Simulation summary

At the SOGGA level, YHfNi2 (P4/mmm) shows an elastic constant C13 of 90.57 GPa, an elastic constant C33 of 179.7 GPa, an elastic constant C44 of 32.77 GPa, a Poisson's ratio (Hill average) of 0.345, a longitudinal speed of sound in a polycrystal of 4.304 km/s and a transverse speed of sound in a polycrystal of 2.091 km/s.
According to LDA, CaNiO (P42/mmc) (on the lattice of CaNiN) (remark: doubtful: a control may not isolate what it is meant to, or may not be quite as described) has an elastic constant C13 of 46.73 GPa.
At the r2SCAN level, BeMgO$_{2}$ (I$\bar{4}$2d, tetragonal) shows an elastic constant C13 of 144.1 GPa, an elastic constant C33 of 167.9 GPa, an elastic constant C44 of 134.0 GPa, a Poisson's ratio (Hill average) of 0.301, a longitudinal speed of sound in a polycrystal of 9.407 km/s and a transverse speed of sound in a polycrystal of 5.022 km/s.
At the r2SCAN level, CdInAsS (R3m, rhombohedral) shows an elastic constant C13 of 36.89 GPa, an elastic constant C33 of 103.1 GPa, an elastic constant C44 of 19.92 GPa, a Poisson's ratio (Hill average) of 0.324, a longitudinal speed of sound in a polycrystal of 4.197 km/s and a transverse speed of sound in a polycrystal of 2.142 km/s.
According to r2SCAN+D3(BJ), La$_{2}$CI$_{2}$ (P$\bar{3}$m1, trigonal) has an elastic constant C13 of 10.70 GPa, an elastic constant C33 of 38.65 GPa, an elastic constant C44 of 8.20 GPa and a Poisson's ratio (Hill average) of 0.284.
According to PBEsol, Ba$_{3}$MnBi$_{2}$O$_{9}$ (P$\bar{3}$m1, trigonal) has an elastic constant C13 of 89.66 GPa, an elastic constant C33 of 219.2 GPa, an elastic constant C44 of 82.17 GPa, a largest spin moment on one atom of 2.662 μB, a Poisson's ratio (Hill average) of 0.269 and a longitudinal speed of sound in a polycrystal of 5.450 km/s.
At the PBEsol level, MoNi$_{3}$Cu$_{4}$ (P$\bar{4}$m2, tetragonal) shows an elastic constant C13 of 190.2 GPa, an elastic constant C33 of 240.4 GPa, an elastic constant C44 of 99.10 GPa, a Poisson's ratio (Hill average) of 0.372, a longitudinal speed of sound in a polycrystal of 5.406 km/s and a transverse speed of sound in a polycrystal of 2.437 km/s.
At the PBEsol level, CaLa$_{2}$PbO$_{6}$ (R$\bar{3}$, rhombohedral) shows an elastic constant C13 of 37.28 GPa, an elastic constant C33 of 111.2 GPa, an elastic constant C44 of 37.67 GPa, a Poisson's ratio (Hill average) of 0.272, a longitudinal speed of sound in a polycrystal of 4.683 km/s and a transverse speed of sound in a polycrystal of 2.620 km/s.